Computed values

| compound | space group | theory | absorption of a small sphere in water (400 to 700 nm) [μm²/μm³] | absorption of a small sphere in water (700 to 1350 nm) [μm²/μm³] |
|---|---|---|---|---|
| Ca4RhGa | C2/c | r2SCAN | 32 | 6.1 |
| Ba3Pd2Al9 | Immm | r2SCAN | 16 | 5.6 |
| intermetallic Y5AgGa2 | No. 140 | r2SCAN | 31 | 5.1 |
| erbium antimonide (Er4Sb3) | No. 220 | r2SCAN+rVV10 | 15 | 9.2 |